| formula | symmetry | functional | result |
|---|---|---|---|
| Zr<sub>3</sub>CuS | Cmcm, #63 | r²SCAN | quadrupole coupling size (S) 1.50 MHz; highest NQR line (S) 0.778 MHz |
| HfZrZnAl | I-4m2, #119 | r²SCAN | quadrupole coupling size (Zr) 16.2 MHz; highest NQR line (Zr) 4.85 MHz; field gradient Vzz (Zn) -3.19 ×10²¹ V/m²; field gradient's asymmetry (Zn) 0.00; quadrupole coupling size (Zn) 9.42 MHz; highest NQR line (Zn) 2.83 MHz |
| BaMnS3 | Pnma | r²SCAN | quadrupole coupling size (Mn) 8.37 MHz; highest NQR line (Mn) 2.50 MHz |
| MnPt<sub>9</sub>Al<sub>2</sub> | P4/mmm, #123 | r²SCAN | quadrupole coupling size (Al) 0.275 MHz; highest NQR line (Al) 0.083 MHz |
| Ca<sub>3</sub>Ni<sub>2</sub>Cu<sub>2</sub>Sb<sub>4</sub> | P-3m1, #164 | r²SCAN | quadrupole coupling size (Cu) 36.3 MHz; highest NQR line (Cu) 18.1 MHz |
| Mn<sub>2</sub>Pd<sub>3</sub>Cu<sub>2</sub> | C2/m, #12 | r²SCAN | quadrupole coupling size (Cu) 4.20 MHz; highest NQR line (Cu) 2.39 MHz |
| La<sub>2</sub>CoNi | R3m, #160 | r²SCAN+rVV10 | quadrupole coupling size (Ni) 4.27 MHz; highest NQR line (Ni) 2.13 MHz |
| CaLaRh | R-3m | r²SCAN+rVV10 | quadrupole coupling size (La) 12.2 MHz; highest NQR line (La) 2.61 MHz; field gradient Vzz (Rh) -2.89 ×10²¹ V/m²; field gradient's asymmetry (Rh) 0.00 |
| Ba<sub>2</sub>MgAg<sub>7</sub> | P-4m2, #115 | r²SCAN | quadrupole coupling size (Mg) 1.54 MHz; highest NQR line (Mg) 0.462 MHz |
| Cu<sub>2</sub>PdGeSe<sub>4</sub> | I-42m, #121 | r²SCAN | quadrupole coupling size (Ge) 4.44 MHz; highest NQR line (Ge) 0.740 MHz; field gradient Vzz (Se) 23.7 ×10²¹ V/m²; field gradient's asymmetry (Se) 0.35 |
| SrPd2Ga5 | Immm | r²SCAN | quadrupole coupling size (Pd) 22.1 MHz; highest NQR line (Pd) 5.88 MHz |
| BaHgBe<sub>2</sub>F<sub>8</sub> | C2/m, #12 | r²SCAN | quadrupole coupling size (Be) 0.130 MHz; highest NQR line (Be) 0.071 MHz |
| Mo<sub>2</sub>AlB<sub>2</sub> | P4/mbm, #127 | r²SCAN | quadrupole coupling size (Al) 3.26 MHz; highest NQR line (Al) 0.979 MHz; field gradient Vzz (B) -0.51 ×10²¹ V/m²; field gradient's asymmetry (B) 0.55; quadrupole coupling size (B) 0.498 MHz; highest NQR line (B) 0.261 MHz |
| LaScIr | Pnma, #62 | r²SCAN | quadrupole coupling size (Sc) 6.99 MHz; highest NQR line (Sc) 1.35 MHz |
| TaNb<sub>3</sub>V | C2/m, #12 | r²SCAN | quadrupole coupling size (V) 0.751 MHz; highest NQR line (V) 0.161 MHz |
| NbVSe<sub>4</sub> | P-6m2, #187 | r²SCAN+rVV10 | quadrupole coupling size (V) 7.48 MHz; highest NQR line (V) 1.60 MHz |